Computed values

[ωB97M-V//r²SCAN+rVV10] β-Si₃N₄(0001) surface with 6.0 NH₂/nm² and 6.0 NH/nm², reaction N-H* + N-SiH3* → (N)2SiH2* + H2 (later ligand exchange; following N-H* + SiH3(NiPr2) → N-SiH3* + HNiPr2; the grafted Si is bonded to one NH of the surface), A = 1.50 nm² per surface cell (remark: not checked against measurements): reaction energy including product desorption = 0.02 eV, reaction energy with products still adsorbed = -0.06 eV, desorption energy of the gaseous product = 0.08 eV
[rev-vdW-DF2] reaction C6H6* → CHCHCHCHCHCH* on W(110) (remark: not checked against measurements): ΔE_r (each adsorbed species calculated separately) = -0.45 eV